We ran HSE06 hybrid DFT on Sn substituting for Ga in BaMgGa [P4/nmm] (1 in every 8 substituted) (remark: doubtful: it includes the strain energy of another functional's geometry) and found that its substitution energy E_sub is -0.9 eV. When Al substituting for Ga in Ta4GaP [P4/mcc] (1 in 4) is calculated with DFT (PBEsol), the substitution energy E_sub is 0.3 eV. We ran r2SCAN meta-GGA on Ru substituting for Si in pyrite-type SiN₂ (1 in every 16 substituted) and found that its substitution energy E_sub is 5.3 eV. We ran r2SCAN meta-GGA on Cu substituting for Fe in FeCo₃Ga₂ [P4/mmm] (1 in every 4 substituted) (remark: doubtful: the cells may be in different spin or electronic states, so their differences needn't come from the stated change) and found that its substitution energy E_sub is 1.4 eV. When Mn substituting for Cd (site 2 of 4) in Mg₂Cd₄S₅Se [Cm] (1 in every 12 substituted) is calculated with MACE-MPA-0 (machine-learned potential), the substitution energy E_sub is 0.2 eV. When Ga substituting for Al (next to 6 Al and 4 Ni) in CaNi₅Al₇ [C2] (1 in every 14 substituted) is calculated with r2SCAN meta-GGA, the substitution energy E_sub is 0.2 eV. When Pb substituting for Si in SiO₂ [I4̄2d] (1 in every 16 substituted) is calculated with SevenNet-0 (machine-learned potential), the substitution energy E_sub is 7.5 eV. We ran MACE-MPA-0 (machine-learned potential) on vanadium substituting for Nb in NbMnFeAl [F4̄3m] (1 in every 8 substituted) and found that its substitution energy E_sub is 0.0 eV. We ran r2SCAN meta-GGA on In substituting for Zn in Zn₂Sn₂PSb₃ [C2] (1 in every 8 substituted) (remark: doubtful) and found that its substitution energy E_sub is 0.5 eV. We ran HSE06 hybrid DFT on Cl substituting for Te in Ti3Te [P1] (1 in 8) and found that its substitution energy E_sub is 1.0 eV. We ran r2SCAN meta-GGA on Cu substituting for Ti in NiAs-type TiS (1 in every 18 substituted) and found that its substitution energy E_sub is 2.6 eV. When Er substituting for Mo in tetragonal SrMoO₄ (1 in every 4 substituted) is calculated with r2SCAN meta-GGA (remark: doubtful: it includes the strain energy of another functional's geometry), the substitution energy E_sub is 4.4 eV. We ran PET-OMat-S (machine-learned potential) on Sb substituting for Pd (9-fold site) in Pd3S [Cmcm] (1 in 24) and found that its substitution energy E_sub is 0.2 eV. When Pd substituting for Ir (site 2 of 5) in Hf₃VIr₁₂ [P4/mmm] (1 in every 24 substituted) is calculated with DFT (PBEsol), the substitution energy E_sub is 0.5 eV. When P substituting for S (site 4 of 5) in Hf₂TaS₅Te [P3m1] (1 in every 20 substituted) is calculated with HSE06+D3(BJ), the substitution energy E_sub is 2.8 eV. We ran vdW-DF2 on Bi substituting for S (site 2 of 2) in Ga₃Se₂S [P3m1] (1 in every 6 substituted) and found that its substitution energy E_sub is 2.0 eV.